crystal & case & theory & remark & F 1s binding energy (referenced to the vacuum level of the adsorbate-free surface, calibrated to one measured line) [eV] \\
\hline
hydroxyl-covered monoclinic HfO$_2$($\bar{1}$11) with OH densities of 2.3 nm⁻² (terminal) and 2.3 nm⁻² (bridging) & F atom (in F5W; bonded to W, and to Hf of the surface; F-W 2.10 Å, F-surface Hf 2.13 Å; one of 2 alike) of the adsorbed product of the step O-H* + WF6 → O-WF5* + HF, adsorbed at an areal density of 0.76/nm² & PBEsol ΔSCF on r2SCAN+rVV10 geometries & its lab check passed, but had no case like this; the product may have lower forms & 689.86 \\